Simulation summary

Compound, Symmetry, System, Functional, Remark, Result
BaLaTe2, R-3m, "Se substituting for Te, 1 in 14", PBEsol, doubtful, average DOS within approximately ±0.4 eV of the Fermi level 0.474 states/eV per atom
ZrRhCuSi₂, I-4m2, "Au_Cu center, 1 in 5", SOGGA11, -, average DOS within approximately ±0.4 eV of the Fermi level 0.516 states/eV per atom
ScZrIrAg, F-43m, "neutral Ag-on-Zr antisite, 32-atom cell", HSEsol, -, average DOS within approximately ±0.4 eV of the Fermi level 0.535 states/eV per atom
Y3AsTe2, P-3m1, "Zr substituting for Y (next to 3 As and 3 Te), 1 in 12", r²SCAN+SOC, -, average DOS within approximately ±0.4 eV of the Fermi level 0.507 states/eV per atom
Mg₁₄YSn, P-6m2, -, r2SCAN, -, average DOS within approximately ±0.4 eV of the Fermi level 0.478 states/eV per atom
Sc2Sn3Bi, I41/amd, "Ge substituting for Sn (next to 2 Bi, 6 Sc and 4 Sn), 1 in 12", r²SCAN+rVV10+SOC, -, average DOS within approximately ±0.4 eV of the Fermi level 0.419 states/eV per atom
Zr₃CoSi₃, C2/m, "neutral Vac_Zr center (8-fold site), 42-atom cell", r²SCAN+SOC, -, average DOS within approximately ±0.4 eV of the Fermi level 0.533 states/eV per atom
TiTa₂NbC₄, P4mm, "Zr_Ta center (site 1 of 2), 1 in 8", r2SCAN, -, average DOS within approximately ±0.4 eV of the Fermi level 0.301 states/eV per atom
La₂RhIn₈, Cmmm, "Pb_In center (site 1 of 3), 1 in 24", HSE06, -, average DOS within approximately ±0.4 eV of the Fermi level 0.325 states/eV per atom
CuAl2-type dichromium boride, -, "Sb_Cr center, 1 in 16", AM05, -, average DOS within approximately ±0.4 eV of the Fermi level 0.822 states/eV per atom
L12 Pt₃Ag, -, "Ni_Ag center, 1 in 8", PBEsol, -, average DOS within approximately ±0.4 eV of the Fermi level 1.006 states/eV per atom
Ba₂AuSb, P4/mmm, "neutral Sbᵢ center, 32-atom cell", HSE12s, -, average DOS within approximately ±0.4 eV of the Fermi level 0.322 states/eV per atom
Fe₉Se₇S, F-43m, -, SOGGA, doubtful, average DOS within approximately ±0.4 eV of the Fermi level 0.930 states/eV per atom; electron spin polarization in an energy window around EF -54.86 %; maximum site-projected spin moment 1.857 μB
Ta3Nb2TiC6, P-1, "neutral C vacancy (next to 3 Nb and 3 Ta), 24-atom cell", HSE12+SOC, -, average DOS within approximately ±0.4 eV of the Fermi level 0.246 states/eV per atom
Pt₅PbP, P4/mmm, -, TASK, -, average DOS within approximately ±0.4 eV of the Fermi level 0.334 states/eV per atom
CuAgCr₂Sn₂Se₈, Imm2, -, GAM, -, average DOS within approximately ±0.4 eV of the Fermi level 0.272 states/eV per atom; electron spin polarization in an energy window around EF 28.23 %; maximum site-projected spin moment 3.414 μB; formation energy referenced to the Imma phases of CuCrSnSe₄ and AgCrSnSe₄ 4.769 meV atom⁻¹
C15 TaV2, Fd-3m, -, LDA, -, average DOS within approximately ±0.4 eV of the Fermi level 1.337 states/eV per atom
TaAl7, Fm-3m, -, r²SCAN+SOC, -, average DOS within approximately ±0.4 eV of the Fermi level 0.579 states/eV per atom
Zr₂MoAu, P4/mmm, "neutral Vac_Mo center, 32-atom cell", r²SCAN+SOC, -, average DOS within approximately ±0.4 eV of the Fermi level 0.762 states/eV per atom
LiSr2RuO6, P21/c, -, HSE06, -, average DOS within approximately ±0.4 eV of the Fermi level 0.024 states/eV per atom; electron spin polarization in an energy window around EF 81.66 %; maximum site-projected spin moment 0.546 μB
Pd₃S, Cmcm, "P_S center, 12.5% P", PBEsol, -, average DOS within approximately ±0.4 eV of the Fermi level 0.566 states/eV per atom
MnFe₂Co₂, C2/m, -, N12, doubtful, average DOS within approximately ±0.4 eV of the Fermi level 1.472 states/eV per atom; electron spin polarization in an energy window around EF -19.14 %; maximum site-projected spin moment 1.434 μB
Nb4CrSi3, I4/mcm, -, SOGGA, -, average DOS within approximately ±0.4 eV of the Fermi level 0.650 states/eV per atom
PtGaAl4, Fddd, "neutral Pt interstitial, 24-atom cell", r²SCAN+SOC, -, average DOS within approximately ±0.4 eV of the Fermi level 0.191 states/eV per atom
ordered Sr₂Au₃Al₀.₅Ga₀.₅, Fmm2, -, BEEF-vdW, -, average DOS within approximately ±0.4 eV of the Fermi level 0.529 states/eV per atom
LaRh₂B₂N, I4/mmm, "neutral Vac_La center, 30-atom cell", r2SCAN, -, average DOS within approximately ±0.4 eV of the Fermi level 0.201 states/eV per atom
Ti₆CuAl, P-6m2, -, r²SCAN+D3(BJ)-ATM, -, average DOS within approximately ±0.4 eV of the Fermi level 1.201 states/eV per atom
RuPdAs, F-43m, "neutral Vac_Pd center, 48-atom cell", HSE03, -, average DOS within approximately ±0.4 eV of the Fermi level 0.442 states/eV per atom
MAX-phase Zr₂InN, -, "As_N center, 1 in 8", r2SCAN, -, average DOS within approximately ±0.4 eV of the Fermi level 0.398 states/eV per atom
Ca₂Ru₂O₇, Fd-3m, "Mg_Ca center, 1 in 8", HSE06, doubtful: the cell isn't fully relaxed, average DOS within approximately ±0.4 eV of the Fermi level 0.207 states/eV per atom
Mg₅Pd₂Cu, Pbam, "Ca_Mg center (13-fold site), 1 in 20", HSE06, -, average DOS within approximately ±0.4 eV of the Fermi level 0.294 states/eV per atom
Ni3In, Pm-3m, "Au substituting for Ni, 1 in 24", optPBE-vdW, -, average DOS within approximately ±0.4 eV of the Fermi level 1.119 states/eV per atom; electron spin polarization in an energy window around EF -23.42 %; net spin magnetic moment per cell 4.54 μB; maximum site-projected spin moment 0.256 μB